Simulation summary

formula  symmetry  system  theory  remark  Stokes shift of Ce³⁺ [eV]
YAlO3  Pnma  -  PBEsol ΔSCF  -  0.50
LiSrGaN2  C2/m  site: Sr2  r2SCAN+U ΔSCF  -  0.26
Ca2AlO3Br  P4/nmm  site: Ca2  r2SCAN+U ΔSCF  -  0.15
SrLa2SnO6  R-3  -  r2SCAN+U ΔSCF  in a strongly distorted host  1.06
Ba2Ca(BO3)2  C2/m  -  r2SCAN+U ΔSCF  -  0.51